crystal, symmetry, system, functional, remark, result
α-As2Se3, -, interstitial Mn atom, r2SCAN+rVV10, -, Bader charge of the Mn atom in charge state +2 1.17 e; Bader charge of the Mn atom in charge state -1 0.88 e; Bader charge of the Mn atom in charge state -2 0.91 e
MgAl2O4 spinel, Fd-3m, Mn on Mg's site, r²SCAN, -, Bader charge of the Mn atom in charge state +3 2.02 e; Bader charge of the Mn atom in charge state +2 1.92 e; Bader charge of the Mn atom in charge state +1 1.77 e; Bader charge of the Mn atom in charge state 0 1.46 e
MnCl2 surface with (10-14) orientation, -, "top Mn atom (originally bonded to 5 Cl) carrying 1 OH (the surface has 1 Cl fewer), simulation cell with a 1.58 nm² cross-section parallel to the surface", r2SCAN+rVV10, -, Bader charge on Mn 1.44 e; summed ligand Bader charge -0.73 e; displacement of the Mn atom toward the vacuum -0.23 angstrom; shortest bond length between the Mn atom and the surface 2.42 angstrom; number of surface atoms still bonded to the Mn atom 4
cubic ordered AlSb0.125As0.875, F-43m, "Mn replacing Al, ordered-alloy host, Wyckoff position 16e, coordinated by 3 As and 1 Sb (mean bond length 2.49 Å)", r²SCAN, -, Bader charge of the Mn atom in charge state 0 0.88 e; Bader charge of the Mn atom in charge state -1 0.89 e
FeSi-type RuSi, P2_13, interstitial Mn atom, r²SCAN, this charge state isn't settled, Bader charge of the Mn atom in charge state +2 -0.07 e; Bader charge of the Mn atom in charge state +1 -0.70 e; Bader charge of the Mn atom in charge state 0 -0.40 e
Ga7AlAs8, F-43m, "Mn on Al's site, an ordered alloy", r²SCAN, -, Bader charge of the Mn atom in charge state 0 0.94 e; Bader charge of the Mn atom in charge state -1 0.94 e